crystal, space group, system, theory, remark, effective mass of electrons [m_0]
C2H6N4Se2, "P21/c, #14", at p = 4.5 GPa, BEEF-vdW, -, 1.90
Y2SnTe4, "Cm, #8", at p = 2 GPa, PBEsol, doubtful: the gap is so narrow that the bands may be inverted, 0.28
aluminium(II) oxide (AlO), "Imm2, #44", (010) plane strained biaxially by -3%, HSE06, doubtful, 0.62
Mo2VReS8, "Imm2, #44", "+2.4% biaxial strain in (010), no Poisson relaxation", optB88-vdW, doubtful: the gap is so narrow that the bands may be inverted, 0.77
carbon bisulfide (CS2), "Cmce, #64", at p = 2 GPa, rVV10, doubtful, 0.65
KVN2, Fd-3m, -, PBEsol, -, 0.20
InScGe2O7, C2, -, r2SCAN, -, 0.38
K4WO5, "I4, #79", (110) plane strained biaxially by +1%, HSE06, -, 0.69
germanium(IV) oxide (GeO2), "C2/m, #12", +1% axial strain in the [001] direction, HSE06, -, 0.49
Ag2AlBiO4, "P2/m, #10", -, TASK, -, 0.71
Ba6MoWO12, "R-3, #148", (10-10) plane strained biaxially by -1%, r2SCAN, doubtful, 1.61
SrTaAsO6, "P312, #149", -, LMBJ, -, 0.94